DFT results

Crystal; Space group; Theory; Hill-averaged shear modulus GH [GPa]; Polycrystalline Young's modulus (Hill) [GPa]; c11 [GPa]; c12 [GPa]; c13 [GPa]; c33 [GPa]
Co2NiCu; R3m, #160; SevenNet-0 (machine-learned potential); 54.74; 147.5; 304.9; 142.9; 91.19; 224.5